Simulation summary

Q: What does GGA-PBEsol give for CoPdNi2 in R3m?
A: The density of states within about 0.2 eV of the Fermi level is 1.280 states/eV per atom, the mean Fermi velocity is 2.821 10⁵ m/s, the spin polarisation near the Fermi level is -71.25 % and the largest spin moment on one atom is 1.780 μB.

Task: estimate the LDA result for Hg2 S1 Se1 in P-4m2 (ε_biax = -2.4% in the (100) plane).
Answer: lattice constant c 5.821 Å, density 8.214 g/cm³, mean distance to the nearest neighbour 2.543 Å, shortest distance from Hg to its first shell of neighbours 2.522 Å, longest distance from Hg to its first shell of neighbours 2.612 Å and strain normal to the (100) plane 2.644 %

Task: estimate the GGA-PBEsol result for a two-dimensional crystal of Nb2 S1 Se3.
Answer: work function 5.72 eV

Task: estimate the SevenNet-l3i5 (machine-learned potential) result for N3 Sc2 Y1 in P21/m.
Answer: bulk modulus 178 GPa